First-principles data

## PTaO4 (Amm2)
DFT-PBEsol results
remark: doubtful
static k value: 31.2

## BaPbMgO2Br2 (Cm)
DFT (r2SCAN) results
static k value: 13.0

## MgCdSi2SbP3 (P1)
DFT-PBEsol results
remark: doubtful
static k value: 13.9

## SnMg$_2$SiAs$_4$ (I-4, no. 82)
DFT-PBEsol results
remark: doubtful
static k value: 13.5

## Al$_5$P$_3$As$_2$ (Imm2, no. 44)
DFT-PBEsol results
remark: doubtful
static k value: 10.9

## Fr2NbSeCl5 (I4mm), +3% uniaxial strain along [001]
DFT (r2SCAN) results
static k value: 6.4

## Sr2AuO2I (R-3m)
DFT-PBEsol results
static k value: 8.8

## ScAcSeO$_6$ (P312, no. 149)
r2SCAN+D3(BJ) results
static k value: 15.4

## Y$_2$SeH$_4$ (R-3m, no. 166)
DFT-PBEsol results
remark: doubtful
static k value: 16.9

## SnMgN$_2$ (Cm, no. 8), on the lattice of MgGeN2
DFT-PBEsol results
remark: doubtful
static k value: 9.4

## GaLiSTe (I2$_1$2$_1$2$_1$, no. 24)
DFT-PBEsol results
static k value: 9.7

## Al$_2$S$_2$Se (I4$_1$md, no. 109)
DFT (r2SCAN) results
static k value: 6.5

## PbPdF$_6$ (R-3, no. 148), -2% biaxial strain in the (0001) plane
DFT (r2SCAN) results
static k value: 10.3

## In2Al3GaP6 (P1)
DFT (r2SCAN) results
static k value: 10.8

## spinel In$_2$CdO$_4$
DFT-PBEsol results
remark: doubtful
static k value: 11.3

## Li4OI2 (I4/mmm), on the lattice of Li4OBr2
DFT-PBEsol results
static k value: 9.2